Computed values

Formula	Case	Functional	Remark	Core-level C 1s binding energy (from the vacuum level of the adsorbate-free surface, calibrated to one measured line) [eV]
HfO2 (amorphous, 6.7 surface OH per nm²)	C atom (in C5H9O2; bonded to 4 C) of reacted tBuCOOH (split into C5H9O2 (on Hf) and H (on O)), 0.84 nm⁻² coverage	r²SCAN ΔSCF on r²SCAN+rVV10 geometries	its lab check passed, but had no case like this; one small patch, and a learned potential made the glass; other products may be lower	290.23